Calculated properties

| Compound | Space group | Method | Formation energy [eV/atom] |
|---|---|---|---|
| Co3GaC | Pm-3m | r²SCAN | 0.03 |
| ZrCoAu | Cmcm | r²SCAN | -0.41 |
| MgCoNiGa | F-43m | r²SCAN | -0.19 |
| MgRuIrSi | F-43m | r²SCAN | -0.56 |
| NaGa2VO6 | C2/c | r²SCAN | -2.24 |
| Sr2Cu4ZnSi3 | P-4m2 | r²SCAN | -0.30 |
| TlSc2I6 | C2/m | r2SCAN+rVV10 | -1.21 |
| La3RhC4 | C2/m | r²SCAN | -0.41 |
| K4PaU3Se8 | R-3m | r2SCAN+rVV10 | -1.61 |
| K2SrMgCl6 | P21/c | r2SCAN+rVV10 | -2.46 |
| K3MoF6 | Fm-3m | r2SCAN+U | -2.95 |
| SrCaSiO4 (calcium strontium orthosilicate) | P21/m | r²SCAN | -3.26 |
| HfTaNb14 | Cmmm | r²SCAN | 0.02 |
| LiGaCr4Se8 | F-43m | r²SCAN | -0.92 |
| Ni12Al3As | P4/mmm | r²SCAN | -0.36 |
| CoIr5 | Cmmm | r²SCAN | 0.01 |
| Y2RhAu | P4/mmm | r²SCAN | -0.86 |
| La6CoGe2S14 | P3 | r²SCAN | -1.84 |
| Ca2PdAl | R3m | r2SCAN+rVV10 | -0.47 |
| EuNiGeSi | Cmcm | r²SCAN | -0.71 |
| ScCl (scandium monochloride) | R-3m | r2SCAN+rVV10 | -1.74 |
| ordered Ba1.5Sr0.5CaMoO6 | P-4m2 | r²SCAN | -2.93 |
| LaRh6SiAs3 | P-6m2 | r²SCAN | -0.87 |
| C12H15Cl2NO4 | P-1 | r2SCAN+rVV10 | -0.32 |